DFT results

| compound | space group | theory | result |
|---|---|---|---|
| Ti6Pd5Sn | Cmmm | r2SCAN | largest local spin moment inside an integration sphere 0.72 Bohr magnetons |
| Pd₃Pt₆Ag | P3̄m1 | r2SCAN | atomic volume 15.3 Å³/atom |
| Sc₁₂Fe₆Sn | Im3̄ | r2SCAN | electric field gradient V_zz at Sc -2.90 ×10²¹ V/m²; η_Q(Sc) 0.22; modulus of the scandium nuclear quadrupole coupling e²Qq/h 15.4 MHz; highest nuclear quadrupole resonance frequency of scandium 3.29 MHz; electric field gradient V_zz at Fe -4.95 ×10²¹ V/m²; η_Q(Fe) 0.31 |
| Pu2SbTe | P4/mmm | r2SCAN+rVV10 | CIELAB lightness L* 65; redness (a*) -1; b* 6; metric chroma C*_ab 6 |